Task: estimate the PET-OMAD-S+D3(BJ) (machine-learned potential) result for ZrPtS4 in C2/m (-0.8% uniaxial strain along [001]).
Answer: volume per atom 18.6 Å³/atom